formula & symmetry & system & method & result \\
\hline
Pd4SnSb12 & Im-3 & 119Sn Mössbauer effect & r2SCAN+rVV10 & Sn Mössbauer isomer shift with respect to CaSnO3 or SnO2 3.19 mm/s; Sn Mössbauer ΔEQ 0.00 mm/s \\
Ga4SnSe7 & Pc & 119Sn Mössbauer effect & r2SCAN+rVV10 & Sn Mössbauer isomer shift with respect to CaSnO3 or SnO2 3.47 mm/s; Sn Mössbauer ΔEQ 1.14 mm/s; EFG Vzz (Sn) -13.3 ×10²¹ V/m²; Sn-site field-gradient asymmetry parameter 0.46 \\
rock-salt tin antimonide & - & 119Sn Mössbauer effect & r2SCAN+rVV10 & Sn Mössbauer isomer shift with respect to CaSnO3 or SnO2 2.50 mm/s; Sn Mössbauer ΔEQ 0.00 mm/s \\
Sr2InSnO6 & P21/c & 119Sn Mössbauer effect & DFT-r2SCAN & Sn Mössbauer isomer shift with respect to CaSnO3 or SnO2 0.10 mm/s; Sn Mössbauer ΔEQ -0.11 mm/s; EFG Vzz (Sn) 1.31 ×10²¹ V/m²; Sn-site field-gradient asymmetry parameter 0.18 \\
LiHgSnI3 & P21/m & 119Sn Mössbauer effect & r2SCAN+rVV10 & Sn Mössbauer isomer shift with respect to CaSnO3 or SnO2 4.03 mm/s; Sn Mössbauer ΔEQ -0.18 mm/s; EFG Vzz (Sn) 2.19 ×10²¹ V/m²; Sn-site field-gradient asymmetry parameter 0.26 \\
Tl2Sn2S3 & C2/c & 119Sn Mössbauer effect & r2SCAN+rVV10 & Sn Mössbauer isomer shift with respect to CaSnO3 or SnO2 3.02 mm/s; Sn Mössbauer ΔEQ 1.66 mm/s; EFG Vzz (Sn) -18.8 ×10²¹ V/m²; Sn-site field-gradient asymmetry parameter 0.63 \\
SrSn2 & Fd-3m & 119Sn Mössbauer effect & DFT-r2SCAN & Sn Mössbauer isomer shift with respect to CaSnO3 or SnO2 2.45 mm/s; Sn Mössbauer ΔEQ -0.91 mm/s; EFG Vzz (Sn) 11.0 ×10²¹ V/m²; Sn-site field-gradient asymmetry parameter 0.00 \\
Ag2ZnSnTe4 & I-42m & 119Sn Mössbauer effect & r2SCAN+rVV10 & Sn Mössbauer isomer shift with respect to CaSnO3 or SnO2 1.97 mm/s; Sn Mössbauer ΔEQ -0.16 mm/s; EFG Vzz (Sn) 1.87 ×10²¹ V/m²; Sn-site field-gradient asymmetry parameter 0.00 \\
CrMnRuSn & F-43m & 119Sn Mössbauer spectrum & DFT-r2SCAN & Sn Mössbauer isomer shift with respect to CaSnO3 or SnO2 1.36 mm/s; Sn Mössbauer ΔEQ 0.00 mm/s \\
Rb2InSnBr5 & Cmc21 & 119Sn Mössbauer effect & r2SCAN+rVV10 & Sn Mössbauer isomer shift with respect to CaSnO3 or SnO2 4.21 mm/s; Sn Mössbauer ΔEQ 0.28 mm/s; EFG Vzz (Sn) -3.03 ×10²¹ V/m²; Sn-site field-gradient asymmetry parameter 0.90 \\
La8SnBi3Te4 & R-3m & 119Sn Mössbauer effect & r2SCAN+rVV10 & Sn Mössbauer isomer shift with respect to CaSnO3 or SnO2 1.95 mm/s; Sn Mössbauer ΔEQ -0.12 mm/s; EFG Vzz (Sn) 1.42 ×10²¹ V/m²; Sn-site field-gradient asymmetry parameter 0.00 \\
Sr2Ni4Ga3Sn & P-4m2 & 119Sn Mössbauer spectrum & DFT-r2SCAN & Sn Mössbauer isomer shift with respect to CaSnO3 or SnO2 1.79 mm/s; Sn Mössbauer ΔEQ 0.86 mm/s; EFG Vzz (Sn) -10.4 ×10²¹ V/m²; Sn-site field-gradient asymmetry parameter 0.00 \\
Rb4Ba2SnSb4 & Cc & 119Sn Mössbauer effect & r2SCAN+rVV10 & Sn Mössbauer isomer shift with respect to CaSnO3 or SnO2 1.81 mm/s; Sn Mössbauer ΔEQ 0.28 mm/s; EFG Vzz (Sn) -3.05 ×10²¹ V/m²; Sn-site field-gradient asymmetry parameter 0.87 \\
Zr5InSn3 & P63/mcm & 119Sn Mössbauer spectrum & DFT-r2SCAN & Sn Mössbauer isomer shift with respect to CaSnO3 or SnO2 1.69 mm/s; Sn Mössbauer ΔEQ 0.59 mm/s; EFG Vzz (Sn) -6.40 ×10²¹ V/m²; Sn-site field-gradient asymmetry parameter 0.83 \\
RbSn2BrCl4 & I4/mcm & 119Sn Mössbauer effect & r2SCAN+rVV10 & Sn Mössbauer isomer shift with respect to CaSnO3 or SnO2 3.91 mm/s; Sn Mössbauer ΔEQ -1.22 mm/s; EFG Vzz (Sn) 12.9 ×10²¹ V/m²; Sn-site field-gradient asymmetry parameter 0.95 \\
Ti5SnSb2 & I4/mcm & 119Sn Mössbauer spectrum & DFT-r2SCAN & Sn Mössbauer isomer shift with respect to CaSnO3 or SnO2 1.65 mm/s; Sn Mössbauer ΔEQ -0.98 mm/s; EFG Vzz (Sn) 11.8 ×10²¹ V/m²; Sn-site field-gradient asymmetry parameter 0.00 \\
Pt5GaSn & P4/mmm & 119Sn Mössbauer effect & DFT-r2SCAN & Sn Mössbauer isomer shift with respect to CaSnO3 or SnO2 1.35 mm/s; Sn Mössbauer ΔEQ 0.62 mm/s; EFG Vzz (Sn) -7.48 ×10²¹ V/m²; Sn-site field-gradient asymmetry parameter 0.00 \\
Nb4SnC2N & P-6m2 & 119Sn Mössbauer effect & DFT-r2SCAN & Sn Mössbauer isomer shift with respect to CaSnO3 or SnO2 2.02 mm/s; Sn Mössbauer ΔEQ 2.24 mm/s; EFG Vzz (Sn) -27.1 ×10²¹ V/m²; Sn-site field-gradient asymmetry parameter 0.00 \\
YbSnI4 & P2/m & 119Sn Mössbauer effect & r2SCAN+rVV10 & Sn Mössbauer isomer shift with respect to CaSnO3 or SnO2 4.05 mm/s; Sn Mössbauer ΔEQ -0.09 mm/s; EFG Vzz (Sn) 1.06 ×10²¹ V/m²; Sn-site field-gradient asymmetry parameter 0.57 \\
MgZn4Sn & F-43m & 119Sn Mössbauer effect & DFT-r2SCAN & Sn Mössbauer isomer shift with respect to CaSnO3 or SnO2 2.75 mm/s; Sn Mössbauer ΔEQ 0.00 mm/s \\
SnTa2Te4 & P21/c & 119Sn Mössbauer spectrum & r2SCAN+rVV10 & Sn Mössbauer isomer shift with respect to CaSnO3 or SnO2 2.03 mm/s; Sn Mössbauer ΔEQ 3.21 mm/s; EFG Vzz (Sn) -35.7 ×10²¹ V/m²; Sn-site field-gradient asymmetry parameter 0.73 \\
ScGaSn & Cmcm & 119Sn Mössbauer effect & DFT-r2SCAN & Sn Mössbauer isomer shift with respect to CaSnO3 or SnO2 2.08 mm/s; Sn Mössbauer ΔEQ -1.75 mm/s; EFG Vzz (Sn) 20.0 ×10²¹ V/m²; Sn-site field-gradient asymmetry parameter 0.59 \\
La2Ag3Al4Sn & P-4m2 & 119Sn Mössbauer effect & DFT-r2SCAN & Sn Mössbauer isomer shift with respect to CaSnO3 or SnO2 1.81 mm/s; Sn Mössbauer ΔEQ 0.88 mm/s; EFG Vzz (Sn) -10.6 ×10²¹ V/m²; Sn-site field-gradient asymmetry parameter 0.00 \\
Ba3Sn2P4 & C2/c & 119Sn Mössbauer spectrum & r2SCAN+rVV10 & Sn Mössbauer isomer shift with respect to CaSnO3 or SnO2 1.80 mm/s; Sn Mössbauer ΔEQ -1.19 mm/s; EFG Vzz (Sn) 12.6 ×10²¹ V/m²; Sn-site field-gradient asymmetry parameter 0.94 \\